DFT results

crystal & space group & case & method & third- to second-order force ratio F_3/F_2 in percent at classical thermal displacements & percentage share of four-phonon interactions in the scattering of heat-conducting phonons & off-diagonal contribution to lattice thermal conductivity in percent \\
\hline
AgTaTeO6 & P-31c, no. 163 & T/K = 600 & r2SCAN meta-GGA & 20 & 24 & 31 \\
Li3Gd(BO3)2 & P2_1/c, no. 14 & T/K = 600 & r2SCAN meta-GGA & 20 & 10 & 36 \\
Ca3CrN3 & Cmcm & at 600 K & r2SCAN meta-GGA & 25 & 13 & 11 \\
SnSiF6 & C2/c & at 300 K & r2SCAN meta-GGA & 15 & 27 & 29 \\
Sr2Pd3O8 & C2/m & at 600 K & r2SCAN meta-GGA & 20 & 7 & 5 \\
Ca2ZnAsN & P2_1/m, no. 11 & T/K = 300 & r2SCAN meta-GGA & 19 & 5 & 4 \\
CaGaO(BO3) & Ccc2, no. 37 & T/K = 300 & r2SCAN meta-GGA & 14 & 15 & 13 \\
wolframite-type manganese(II) molybdate & - & T/K = 300 & r²SCAN+U & 15 & 6 & 8 \\
BiGaCr2S6 & P21/m & at 300 K & r2SCAN meta-GGA & 16 & 6 & 2 \\
Cs2MgH4 & I4/mmm, no. 139 & T/K = 300 & r2SCAN meta-GGA & 24 & 9 & 4 \\
CuMgAs2O7 & P21/c & at 300 K & r2SCAN meta-GGA & 16 & 23 & 29 \\
Ag2Al2TeS3 & C2, no. 5 & T/K = 300 & r2SCAN meta-GGA & 21 & 24 & 18 \\
AgZnRhF6 & P-31c, no. 163 & T/K = 300 & r2SCAN meta-GGA & 20 & 15 & 17 \\
LaAuO3 & P2_1/m, no. 11 & T/K = 300 & r2SCAN meta-GGA & 16 & 3 & 2 \\
Mg2TaN3 & C2/c, no. 15 & T/K = 300 & r2SCAN meta-GGA & 13 & 3 & 2 \\
BaAgBiS3 & P21/m & at 300 K & r²SCAN+rVV10 & 23 & 15 & 22 \\
MgMn2GaO6 & P1 & at 300 K & r²SCAN+U & 15 & 3 & 3 \\
CrTi2S6 & C2/m, no. 12 & T/K = 600 & r²SCAN+rVV10 & 25 & 9 & 6 \\
Ca2Fe2O7 & Imma & at 300 K & r²SCAN+U & 17 & 13 & 23 \\
Sr2NiRhO6 & I4/m, no. 87 & T/K = 300 & r²SCAN+U & 17 & 20 & 19 \\
Ba2GaSbO & P2_1/m, no. 11 & T/K = 300 & r²SCAN+rVV10 & 21 & 8 & 3 \\
AgCdInSe3 & Cm, no. 8 & T/K = 300 & r²SCAN+rVV10 & 24 & 42 & 13 \\
C2A (Ca2Al2O5) & Ima2, no. 46 & T/K = 300 & r2SCAN meta-GGA & 14 & 10 & 16 \\
Zn3InAlO6 & R3m, no. 160 & T/K = 600 & r2SCAN meta-GGA & 25 & 14 & 4 \\